Relaxed structures from a DFT study of a neutral Te atom on Si's site in clean Si(001)-2×1, with its top layer of P

They can include metastable forms and reference structures, such as a clean host or a free molecule. Learned potentials proposed many of the starting structures, and made any amorphous part.

A slab (H32P16Si207Te), relaxed in r2SCAN+rVV10 with the first 64 atoms held:
256
Lattice="15.3748 0 0 0 15.3748 0 0 0 32.5" pbc="T T F"
H 1.133 1.922 6
H 2.711 1.922 6
H 4.977 1.922 6
H 6.554 1.922 6
H 8.82 1.922 6
H 10.398 1.922 6
H 12.664 1.922 6
H 14.242 1.922 6
H 1.133 5.766 6
H 2.711 5.766 6
H 4.977 5.766 6
H 6.554 5.766 6
H 8.82 5.766 6
H 10.398 5.766 6
H 12.664 5.766 6
H 14.242 5.766 6
H 1.133 9.609 6
H 2.711 9.609 6
H 4.977 9.609 6
H 6.554 9.609 6
H 8.82 9.609 6
H 10.398 9.609 6
H 12.664 9.609 6
H 14.242 9.609 6
H 1.133 13.453 6
H 2.711 13.453 6
H 4.977 13.453 6
H 6.554 13.453 6
H 8.82 13.453 6
H 10.398 13.453 6
H 12.664 13.453 6
H 14.242 13.453 6
Si 0 1.922 6.968
Si 3.844 1.922 6.968
Si 7.687 1.922 6.968
Si 11.531 1.922 6.968
Si 0 5.766 6.968
Si 3.844 5.766 6.968
Si 7.687 5.766 6.968
Si 11.531 5.766 6.968
Si 0 9.609 6.968
Si 3.844 9.609 6.968
Si 7.687 9.609 6.968
Si 11.531 9.609 6.968
Si 0 13.453 6.968
Si 3.844 13.453 6.968
Si 7.687 13.453 6.968
Si 11.531 13.453 6.968
Si 0 0 8.327
Si 3.844 0 8.327
Si 7.687 0 8.327
Si 11.531 0 8.327
Si 0 3.844 8.327
Si 3.844 3.844 8.327
Si 7.687 3.844 8.327
Si 11.531 3.844 8.327
Si 0 7.687 8.327
Si 3.844 7.687 8.327
Si 7.687 7.687 8.327
Si 11.531 7.687 8.327
Si 0 11.531 8.327
Si 3.844 11.531 8.327
Si 7.687 11.531 8.327
Si 11.531 11.531 8.327
Si 1.921 -0.001 9.681
Si 5.766 0 9.689
Si 9.609 0 9.679
Si 13.453 0.001 9.689
Si 1.922 3.844 9.679
Si 5.766 3.844 9.689
Si 9.609 3.844 9.678
Si 13.453 3.844 9.689
Si 1.922 7.687 9.679
Si 5.766 7.687 9.689
Si 9.609 7.687 9.678
Si 13.453 7.687 9.689
Si 1.921 11.532 9.681
Si 5.766 11.531 9.689
Si 9.609 11.531 9.679
Si 13.453 11.53 9.689
Si 1.922 1.923 11.034
Si 9.61 1.923 11.033
Si 1.922 5.766 11.034
Si 9.61 5.766 11.032
Si 1.922 9.608 11.034
Si 9.61 9.608 11.033
Si 1.92 13.453 11.039
Si 9.609 13.453 11.033
Si 5.767 1.923 11.051
Si 13.453 1.923 11.052
Si 5.766 5.766 11.051
Si 13.452 5.766 11.051
Si 5.767 9.608 11.051
Si 13.453 9.608 11.052
Si 5.766 13.453 11.052
Si 13.45 13.453 11.05
Si 0.011 1.925 12.402
Si 3.834 1.924 12.4
Si 7.7 1.924 12.401
Si 11.52 1.924 12.401
Si 0.01 5.766 12.401
Si 3.833 5.766 12.4
Si 7.699 5.766 12.4
Si 11.519 5.766 12.401
Si 0.011 9.606 12.402
Si 3.834 9.607 12.4
Si 7.7 9.607 12.401
Si 11.52 9.607 12.401
Si 0.003 13.453 12.404
Si 3.835 13.453 12.403
Si 7.7 13.453 12.402
Si 11.519 13.453 12.402
Si 0.011 0.004 13.76
Si 3.831 0.003 13.759
Si 7.707 0.002 13.759
Si 11.514 0.002 13.759
Si 0.015 3.847 13.763
Si 3.827 3.845 13.761
Si 7.706 3.845 13.761
Si 11.513 3.845 13.762
Si 0.015 7.684 13.763
Si 3.827 7.686 13.761
Si 7.706 7.686 13.761
Si 11.513 7.686 13.761
Si 0.011 11.527 13.76
Si 3.831 11.528 13.759
Si 7.707 11.529 13.759
Si 11.513 11.529 13.759
Si 1.921 -0.001 15.145
Si 5.771 0.004 15.083
Si 13.448 0.011 15.087
Si 5.767 3.846 15.084
Si 13.45 3.849 15.088
Si 5.767 7.685 15.084
Si 13.45 7.682 15.088
Si 1.921 11.533 15.145
Si 5.771 11.527 15.083
Si 13.448 11.52 15.087
Si 9.611 0.003 15.155
Si 1.922 3.847 15.155
Si 9.61 3.846 15.158
Si 1.922 7.684 15.155
Si 9.61 7.685 15.158
Si 9.611 11.529 15.156
Si 5.771 1.927 16.43
Si 13.439 1.935 16.439
Si 5.767 5.766 16.431
Si 13.445 5.766 16.441
Si 5.771 9.604 16.43
Si 13.439 9.596 16.439
Si 5.773 13.453 16.42
Si 13.464 13.453 16.412
Si 1.914 1.918 16.516
Si 9.61 1.925 16.532
Si 1.922 5.766 16.535
Si 9.61 5.766 16.537
Si 1.914 9.613 16.516
Si 9.61 9.606 16.532
Si 1.935 13.453 16.518
Si 9.615 13.453 16.525
Si 3.889 1.91 17.818
Si 7.64 1.927 17.844
Si 15.318 1.923 17.831
Si 3.901 5.766 17.844
Si 7.634 5.765 17.845
Si 15.319 5.766 17.843
Si 3.889 9.621 17.818
Si 7.64 9.604 17.844
Si 15.318 9.608 17.831
Si 3.909 13.453 17.832
Si 7.639 13.453 17.83
Si 11.601 13.453 17.817
Si 15.336 13.453 17.817
Si 11.571 1.944 17.861
Si 11.576 5.766 17.86
Si 11.571 9.587 17.861
Si 3.937 0 19.191
Si 7.618 -0.001 19.191
Si 3.902 3.821 19.18
Si 15.283 3.839 19.197
Si 7.61 3.85 19.21
Si 11.574 3.867 19.25
Si 3.901 7.71 19.179
Si 7.61 7.68 19.211
Si 11.574 7.665 19.25
Si 15.282 7.692 19.197
Si 3.938 11.532 19.191
Si 7.618 11.532 19.19
Si 11.633 11.534 19.176
Si 15.316 11.536 19.178
Si 11.632 15.372 19.177
Si 15.315 15.369 19.178
Si 1.91 3.835 20.387
Si 1.909 7.696 20.387
Si 1.937 11.534 20.383
Si 9.633 11.536 20.359
Si 1.936 15.372 20.383
Si 9.633 15.37 20.359
Si 9.568 3.869 20.485
Si 9.568 7.662 20.486
Si 5.78 0.004 20.711
Si 5.745 3.792 20.682
Si 13.447 3.84 20.725
Si 5.744 7.739 20.682
Si 13.447 7.691 20.725
Si 5.78 11.528 20.711
Si 13.479 11.54 20.687
Si 13.479 15.365 20.687
Si 9.642 13.453 21.643
Si 1.945 1.915 21.673
Si 9.651 1.889 21.679
Si 1.874 5.766 21.657
Si 1.945 9.616 21.673
Si 9.65 9.642 21.679
Si 1.944 13.453 21.672
Si 9.595 5.765 21.859
Si 5.599 5.766 21.963
Si 13.487 1.895 22.114
Si 13.425 5.766 22.14
Si 13.486 9.637 22.115
Si 5.792 13.453 22.122
Si 13.478 13.453 22.114
Si 5.818 1.905 22.164
Si 5.816 9.627 22.164
Si 0.242 1.91 23.235
Si 3.649 1.915 23.237
Si 11.366 1.854 23.235
Si 0.196 5.766 23.244
Si 3.57 5.765 23.214
Si 0.242 9.622 23.234
Si 3.648 9.617 23.238
Si 11.364 9.678 23.235
Si 0.241 13.453 23.236
Si 3.648 13.453 23.237
Si 7.948 13.453 23.213
Si 11.338 13.453 23.219
Si 7.997 1.793 23.285
Si 7.996 9.738 23.283
Si 11.341 5.764 23.381
Te 7.668 5.766 23.655
P 0.775 3.838 24.506
P 3.073 3.847 24.499
P 0.774 7.694 24.506
P 3.072 7.684 24.499
P 0.791 11.535 24.514
P 3.089 11.533 24.512
P 8.495 11.622 24.521
P 10.801 11.576 24.516
P 8.496 15.284 24.52
P 10.802 15.33 24.516
P 0.792 15.371 24.514
P 3.09 15.372 24.512
P 10.898 3.681 24.592
P 10.897 7.85 24.591
P 8.718 3.362 24.796
P 8.716 8.167 24.793

A slab (H32P16Si207Te), relaxed in r2SCAN+rVV10 with the first 64 atoms held:
256
Lattice="15.3748 0 0 0 15.3748 0 0 0 32.5" pbc="T T F"
H 1.133 1.922 6
H 2.711 1.922 6
H 4.977 1.922 6
H 6.554 1.922 6
H 8.82 1.922 6
H 10.398 1.922 6
H 12.664 1.922 6
H 14.242 1.922 6
H 1.133 5.766 6
H 2.711 5.766 6
H 4.977 5.766 6
H 6.554 5.766 6
H 8.82 5.766 6
H 10.398 5.766 6
H 12.664 5.766 6
H 14.242 5.766 6
H 1.133 9.609 6
H 2.711 9.609 6
H 4.977 9.609 6
H 6.554 9.609 6
H 8.82 9.609 6
H 10.398 9.609 6
H 12.664 9.609 6
H 14.242 9.609 6
H 1.133 13.453 6
H 2.711 13.453 6
H 4.977 13.453 6
H 6.554 13.453 6
H 8.82 13.453 6
H 10.398 13.453 6
H 12.664 13.453 6
H 14.242 13.453 6
Si 0 1.922 6.968
Si 3.844 1.922 6.968
Si 7.687 1.922 6.968
Si 11.531 1.922 6.968
Si 0 5.766 6.968
Si 3.844 5.766 6.968
Si 7.687 5.766 6.968
Si 11.531 5.766 6.968
Si 0 9.609 6.968
Si 3.844 9.609 6.968
Si 7.687 9.609 6.968
Si 11.531 9.609 6.968
Si 0 13.453 6.968
Si 3.844 13.453 6.968
Si 7.687 13.453 6.968
Si 11.531 13.453 6.968
Si 0 0 8.327
Si 3.844 0 8.327
Si 7.687 0 8.327
Si 11.531 0 8.327
Si 0 3.844 8.327
Si 3.844 3.844 8.327
Si 7.687 3.844 8.327
Si 11.531 3.844 8.327
Si 0 7.687 8.327
Si 3.844 7.687 8.327
Si 7.687 7.687 8.327
Si 11.531 7.687 8.327
Si 0 11.531 8.327
Si 3.844 11.531 8.327
Si 7.687 11.531 8.327
Si 11.531 11.531 8.327
Si 1.922 0 9.68
Si 5.766 0 9.689
Si 9.609 0 9.68
Si 13.453 0.001 9.688
Si 1.922 3.843 9.68
Si 5.766 3.844 9.689
Si 9.609 3.843 9.68
Si 13.453 3.844 9.689
Si 1.922 7.688 9.68
Si 5.766 7.687 9.689
Si 9.609 7.688 9.68
Si 13.453 7.687 9.689
Si 1.922 11.531 9.68
Si 5.766 11.531 9.689
Si 9.609 11.531 9.68
Si 13.453 11.53 9.688
Si 1.922 1.922 11.035
Si 9.609 1.922 11.035
Si 1.922 5.766 11.034
Si 9.609 5.765 11.034
Si 1.922 9.609 11.035
Si 9.609 9.609 11.034
Si 1.923 13.453 11.034
Si 9.608 13.453 11.034
Si 13.453 13.453 11.046
Si 5.766 1.922 11.052
Si 13.453 1.922 11.052
Si 5.766 5.766 11.052
Si 13.453 5.766 11.052
Si 5.766 9.609 11.052
Si 13.453 9.609 11.052
Si 5.766 13.453 11.051
Si 0.011 1.922 12.402
Si 3.834 1.921 12.402
Si 7.697 1.922 12.402
Si 11.52 1.921 12.402
Si 0.011 5.766 12.401
Si 3.833 5.765 12.402
Si 7.698 5.766 12.402
Si 11.52 5.765 12.401
Si 0.011 9.61 12.402
Si 3.834 9.609 12.402
Si 7.698 9.61 12.402
Si 11.52 9.609 12.402
Si 0.009 13.454 12.396
Si 3.835 13.452 12.402
Si 7.697 13.453 12.402
Si 11.522 13.452 12.396
Si 3.829 -0.001 13.762
Si 7.702 0 13.762
Si 0.016 3.844 13.761
Si 3.827 3.844 13.761
Si 7.705 3.844 13.761
Si 11.515 3.843 13.761
Si 0.016 7.688 13.761
Si 3.826 7.687 13.761
Si 7.705 7.687 13.761
Si 11.515 7.687 13.761
Si 0.015 11.536 13.757
Si 3.829 11.531 13.762
Si 7.703 11.532 13.762
Si 11.516 11.534 13.758
Si 0.015 15.372 13.758
Si 11.516 15.37 13.757
Si 5.766 -0.001 15.091
Si 5.766 3.843 15.085
Si 13.453 3.844 15.085
Si 5.765 7.688 15.085
Si 13.452 7.686 15.085
Si 1.92 11.537 15.148
Si 5.766 11.531 15.09
Si 9.61 11.536 15.149
Si 13.453 11.533 15.083
Si 1.921 15.37 15.149
Si 9.611 15.37 15.149
Si 13.452 15.372 15.083
Si 1.922 3.842 15.154
Si 9.61 3.841 15.155
Si 1.921 7.69 15.154
Si 9.61 7.689 15.155
Si 5.766 1.925 16.434
Si 13.453 1.92 16.425
Si 5.766 5.765 16.429
Si 13.453 5.765 16.432
Si 5.766 9.606 16.434
Si 13.452 9.61 16.426
Si 5.766 13.453 16.439
Si 13.453 13.453 16.431
Si 1.915 1.915 16.521
Si 9.618 1.914 16.521
Si 1.918 5.766 16.527
Si 9.613 5.765 16.528
Si 1.913 9.617 16.52
Si 9.617 9.616 16.521
Si 1.928 13.453 16.529
Si 9.604 13.453 16.53
Si 3.889 1.912 17.832
Si 7.643 1.909 17.832
Si 11.588 1.92 17.836
Si 15.319 1.919 17.834
Si 3.894 5.767 17.833
Si 7.637 5.764 17.834
Si 11.583 5.766 17.842
Si 15.323 5.765 17.841
Si 3.887 9.622 17.83
Si 7.643 9.619 17.832
Si 11.587 9.611 17.835
Si 15.318 9.611 17.835
Si 11.578 13.454 17.835
Si 15.329 13.452 17.834
Si 3.898 13.454 17.851
Si 7.634 13.452 17.851
Si 3.925 0.005 19.212
Si 7.611 0.003 19.212
Si 11.606 -0.001 19.194
Si 3.887 3.837 19.181
Si 7.643 3.834 19.181
Si 11.615 3.84 19.197
Si 15.289 3.839 19.195
Si 3.887 7.698 19.178
Si 7.644 7.694 19.181
Si 11.616 7.691 19.197
Si 15.291 7.691 19.195
Si 3.922 11.528 19.211
Si 7.608 11.526 19.212
Si 11.604 11.533 19.194
Si 15.3 11.531 19.193
Si 15.303 15.372 19.193
Si 1.922 0.003 20.401
Si 9.612 0.005 20.403
Si 1.905 3.833 20.408
Si 9.624 3.834 20.41
Si 1.907 7.696 20.408
Si 9.626 7.696 20.411
Si 1.92 11.526 20.402
Si 9.61 11.527 20.403
Si 5.765 3.645 20.585
Si 5.764 7.889 20.581
Si 5.768 -0.001 20.731
Si 13.454 3.842 20.709
Si 13.454 7.688 20.709
Si 5.765 11.532 20.731
Si 13.454 11.54 20.693
Si 13.454 15.365 20.693
Si 1.915 1.918 21.7
Si 9.615 1.919 21.703
Si 1.836 5.765 21.667
Si 9.694 5.765 21.67
Si 1.918 9.611 21.701
Si 9.617 9.612 21.702
Si 1.923 13.452 21.678
Si 9.609 13.453 21.678
Si 13.454 1.904 22.102
Si 13.454 5.765 22.125
Si 13.455 9.626 22.103
Si 13.454 13.452 22.122
Si 5.767 1.898 22.19
Si 5.766 9.634 22.188
Si 5.767 13.453 22.152
Te 5.767 5.767 22.26
Si 0.189 1.902 23.244
Si 11.346 1.898 23.243
Si 0.177 5.765 23.246
Si 11.356 5.765 23.245
Si 0.189 9.631 23.243
Si 11.345 9.629 23.244
Si 0.219 13.452 23.238
Si 11.313 13.453 23.238
Si 3.599 1.929 23.286
Si 7.933 1.931 23.292
Si 3.6 9.599 23.289
Si 7.934 9.6 23.288
Si 3.612 13.453 23.254
Si 7.921 13.452 23.255
Si 3.281 5.766 23.43
Si 8.261 5.761 23.444
P 0.663 3.824 24.517
P 10.877 3.82 24.515
P 0.661 7.708 24.516
P 10.873 7.706 24.516
P 0.754 11.545 24.516
P 3.051 11.54 24.532
P 8.483 11.541 24.533
P 10.779 11.543 24.515
P 0.753 15.363 24.516
P 3.05 15.364 24.532
P 8.483 15.363 24.534
P 10.78 15.359 24.516
P 2.946 3.824 24.621
P 8.596 3.825 24.633
P 2.943 7.703 24.624
P 8.592 7.705 24.628

A slab (H32P16Si207Te), relaxed in r2SCAN+rVV10 with the first 64 atoms held:
256
Lattice="15.3748 0 0 0 15.3748 0 0 0 32.5" pbc="T T F"
H 1.133 1.922 6
H 2.711 1.922 6
H 4.977 1.922 6
H 6.554 1.922 6
H 8.82 1.922 6
H 10.398 1.922 6
H 12.664 1.922 6
H 14.242 1.922 6
H 1.133 5.766 6
H 2.711 5.766 6
H 4.977 5.766 6
H 6.554 5.766 6
H 8.82 5.766 6
H 10.398 5.766 6
H 12.664 5.766 6
H 14.242 5.766 6
H 1.133 9.609 6
H 2.711 9.609 6
H 4.977 9.609 6
H 6.554 9.609 6
H 8.82 9.609 6
H 10.398 9.609 6
H 12.664 9.609 6
H 14.242 9.609 6
H 1.133 13.453 6
H 2.711 13.453 6
H 4.977 13.453 6
H 6.554 13.453 6
H 8.82 13.453 6
H 10.398 13.453 6
H 12.664 13.453 6
H 14.242 13.453 6
Si 0 1.922 6.968
Si 3.844 1.922 6.968
Si 7.687 1.922 6.968
Si 11.531 1.922 6.968
Si 0 5.766 6.968
Si 3.844 5.766 6.968
Si 7.687 5.766 6.968
Si 11.531 5.766 6.968
Si 0 9.609 6.968
Si 3.844 9.609 6.968
Si 7.687 9.609 6.968
Si 11.531 9.609 6.968
Si 0 13.453 6.968
Si 3.844 13.453 6.968
Si 7.687 13.453 6.968
Si 11.531 13.453 6.968
Si 0 0 8.327
Si 3.844 0 8.327
Si 7.687 0 8.327
Si 11.531 0 8.327
Si 0 3.844 8.327
Si 3.844 3.844 8.327
Si 7.687 3.844 8.327
Si 11.531 3.844 8.327
Si 0 7.687 8.327
Si 3.844 7.687 8.327
Si 7.687 7.687 8.327
Si 11.531 7.687 8.327
Si 0 11.531 8.327
Si 3.844 11.531 8.327
Si 7.687 11.531 8.327
Si 11.531 11.531 8.327
Si 1.922 0.002 9.677
Si 5.765 0 9.69
Si 9.609 0 9.679
Si 13.453 0 9.69
Si 1.922 3.844 9.678
Si 5.765 3.844 9.69
Si 9.609 3.844 9.679
Si 13.453 3.844 9.69
Si 1.922 7.687 9.678
Si 5.765 7.687 9.69
Si 9.609 7.687 9.679
Si 13.453 7.687 9.69
Si 1.922 11.53 9.677
Si 5.765 11.531 9.69
Si 9.609 11.531 9.679
Si 13.453 11.531 9.69
Si 1.922 1.923 11.031
Si 9.609 1.922 11.034
Si 1.922 5.766 11.032
Si 9.609 5.766 11.034
Si 1.922 9.608 11.031
Si 9.609 9.609 11.034
Si 1.922 13.453 11.026
Si 9.609 13.453 11.032
Si 5.765 1.922 11.053
Si 13.454 1.922 11.053
Si 5.765 5.766 11.053
Si 13.453 5.765 11.053
Si 5.765 9.609 11.053
Si 13.454 9.609 11.053
Si 5.765 13.453 11.052
Si 13.453 13.453 11.052
Si 0.014 1.923 12.402
Si 3.83 1.923 12.402
Si 7.699 1.922 12.402
Si 11.52 1.922 12.402
Si 0.013 5.765 12.402
Si 3.831 5.766 12.402
Si 7.699 5.766 12.403
Si 11.52 5.765 12.403
Si 0.013 9.608 12.402
Si 3.83 9.608 12.402
Si 7.699 9.609 12.402
Si 11.519 9.609 12.402
Si 0.016 13.453 12.396
Si 3.828 13.453 12.396
Si 7.699 13.453 12.401
Si 11.519 13.453 12.401
Si 3.82 -0.002 13.756
Si 7.705 0 13.76
Si 11.514 -0.001 13.76
Si 0.021 3.845 13.762
Si 3.823 3.845 13.762
Si 7.704 3.844 13.762
Si 11.514 3.844 13.762
Si 0.021 7.686 13.762
Si 3.823 7.686 13.762
Si 7.704 7.687 13.762
Si 11.514 7.687 13.762
Si 0.024 11.533 13.756
Si 3.82 11.533 13.756
Si 7.705 11.532 13.76
Si 11.513 11.531 13.76
Si 0.024 15.373 13.756
Si 5.763 3.843 15.081
Si 13.455 3.842 15.081
Si 5.764 7.689 15.081
Si 13.456 7.688 15.081
Si 5.759 11.536 15.071
Si 13.459 11.536 15.072
Si 5.759 15.37 15.072
Si 13.46 15.369 15.071
Si 1.922 -0.001 15.159
Si 9.609 -0.001 15.157
Si 1.922 3.846 15.162
Si 9.609 3.841 15.157
Si 1.921 7.686 15.162
Si 9.609 7.69 15.157
Si 1.922 11.532 15.159
Si 9.609 11.533 15.157
Si 5.751 1.914 16.413
Si 13.468 1.913 16.413
Si 5.759 5.766 16.425
Si 13.459 5.765 16.425
Si 5.751 9.618 16.413
Si 13.467 9.617 16.413
Si 5.759 13.453 16.419
Si 13.46 13.453 16.419
Si 1.922 1.923 16.535
Si 9.61 1.921 16.533
Si 1.922 5.766 16.541
Si 9.609 5.766 16.529
Si 1.922 9.608 16.535
Si 9.609 9.61 16.533
Si 1.922 13.453 16.536
Si 9.609 13.453 16.535
Si 3.898 1.92 17.839
Si 7.62 1.902 17.817
Si 11.599 1.903 17.818
Si 15.321 1.918 17.839
Si 3.903 5.766 17.846
Si 7.628 5.766 17.829
Si 11.591 5.765 17.829
Si 15.316 5.766 17.846
Si 3.897 9.613 17.839
Si 7.62 9.628 17.818
Si 11.598 9.629 17.817
Si 15.321 9.612 17.839
Si 3.901 13.453 17.839
Si 7.621 13.453 17.828
Si 11.598 13.453 17.828
Si 15.317 13.453 17.839
Si 3.924 -0.001 19.2
Si 15.293 -0.002 19.2
Si 3.923 3.842 19.202
Si 7.552 3.829 19.163
Si 11.667 3.83 19.163
Si 15.296 3.841 19.201
Si 3.923 7.691 19.201
Si 7.552 7.701 19.163
Si 11.666 7.702 19.163
Si 15.295 7.69 19.202
Si 3.925 11.533 19.2
Si 7.593 11.538 19.192
Si 11.625 11.539 19.192
Si 15.294 11.532 19.2
Si 7.593 15.367 19.192
Si 11.625 15.368 19.192
Si 9.61 3.554 20.188
Si 9.608 7.977 20.188
Si 1.922 3.839 20.391
Si 1.921 7.692 20.391
Si 1.923 11.534 20.388
Si 9.609 11.567 20.354
Si 9.609 15.339 20.354
Si 1.921 15.372 20.388
Si 5.76 3.832 20.726
Si 13.458 3.833 20.726
Si 5.76 7.698 20.726
Si 13.459 7.699 20.726
Si 5.763 11.538 20.714
Si 13.455 11.538 20.714
Si 5.764 15.368 20.714
Si 13.455 15.368 20.714
Te 9.609 5.766 21.536
Si 9.609 1.84 21.671
Si 1.922 1.917 21.671
Si 1.922 5.766 21.665
Si 1.922 9.614 21.671
Si 9.609 9.692 21.671
Si 1.922 13.453 21.674
Si 9.609 13.453 21.659
Si 5.769 1.91 22.142
Si 13.45 1.911 22.142
Si 5.742 5.765 22.129
Si 13.477 5.766 22.129
Si 5.769 9.62 22.142
Si 13.449 9.621 22.142
Si 5.77 13.453 22.138
Si 13.448 13.453 22.138
Si 0.227 1.915 23.241
Si 3.617 1.916 23.242
Si 7.927 1.889 23.237
Si 11.292 1.89 23.238
Si 0.236 5.766 23.249
Si 3.607 5.765 23.249
Si 0.226 9.615 23.241
Si 3.617 9.616 23.241
Si 7.927 9.641 23.238
Si 11.292 9.642 23.237
Si 0.221 13.454 23.241
Si 3.623 13.452 23.241
Si 7.917 13.453 23.237
Si 11.302 13.453 23.237
Si 7.812 5.766 23.396
Si 11.406 5.765 23.396
P 0.773 -0.001 24.515
P 0.774 3.84 24.513
P 3.07 3.839 24.515
P 8.467 3.812 24.498
P 10.752 3.811 24.499
P 0.773 7.693 24.515
P 3.069 7.692 24.513
P 8.466 7.721 24.499
P 10.751 7.719 24.497
P 0.774 11.533 24.513
P 3.071 11.532 24.515
P 8.461 11.542 24.506
P 10.757 11.541 24.506
P 3.07 15.373 24.513
P 8.461 15.365 24.506
P 10.757 15.364 24.506
